Task: estimate the r²SCAN+rVV10 result for Cs2CaCdP2 [P-4m2].
Answer: calculated volume deformation potential of the minimum direct band gap -2.22 eV and inverse volume compressibility 27.6 GPa

Task: estimate the DFT-r2SCAN result for NdBa2SbO6 [R-3] (remark: 4f levels left out).
Answer: calculated volume deformation potential of the minimum direct band gap -8.34 eV and inverse volume compressibility 134 GPa

Q: What does DFT-r2SCAN give for HP2-silicon disulfide?
A: The calculated volume deformation potential of the minimum direct band gap is 2.72 eV and the inverse volume compressibility is 23.3 GPa.

Task: estimate the r²SCAN+U result for VCoO4 [C2/m].
Answer: calculated volume deformation potential of the minimum direct band gap 0.21 eV and inverse volume compressibility 183 GPa

Task: estimate the r²SCAN+rVV10 result for MgAs2Te4 [R-3m].
Answer: calculated volume deformation potential of the minimum direct band gap 4.30 eV and inverse volume compressibility 32.1 GPa

Q: What does DFT-r2SCAN give for VTi2Mg3N6 [P-1]?
A: The calculated volume deformation potential of the minimum direct band gap is -1.31 eV, the relative change in magnetic moment per unit volumetric strain, (dM/M)/(dV/V) is 1.02 and the inverse volume compressibility is 187 GPa.

Task: estimate the r²SCAN+rVV10 result for WTe2 [P-6m2].
Answer: calculated volume deformation potential of the minimum direct band gap -1.06 eV and inverse volume compressibility 24.4 GPa

Q: What does DFT-r2SCAN give for Y2SiO7C [P-1]?
A: The calculated volume deformation potential of the minimum direct band gap is -1.83 eV and the inverse volume compressibility is 137 GPa.

Task: estimate the r²SCAN+rVV10 result for C9H12N2O3 [P-1].
Answer: calculated volume deformation potential of the minimum direct band gap 0.00 eV and inverse volume compressibility 14.3 GPa

Q: What does r²SCAN+U give for NiZnTe3O8 [C2]?
A: The calculated volume deformation potential of the minimum direct band gap is 0.98 eV, the relative change in magnetic moment per unit volumetric strain, (dM/M)/(dV/V) is 0.00 and the inverse volume compressibility is 55.6 GPa.

Q: What does DFT-r2SCAN give for PrCsP4O12 [P21] (remark: 4f levels left out)?
A: The calculated volume deformation potential of the minimum direct band gap is -2.03 eV and the inverse volume compressibility is 48.3 GPa.

Task: estimate the r²SCAN+rVV10 result for Y2ZrS5 [Cmcm].
Answer: calculated volume deformation potential of the minimum direct band gap 2.50 eV and inverse volume compressibility 59.9 GPa